First-principles data

InGa2AlO6 (space group R3) was studied in GGA-PBE, where its electron effective mass equals 0.24 mₑ.

Within GGA-PBE, PbGe3Si2N8 (space group Pm) is found to have an electron effective mass of 0.32 mₑ.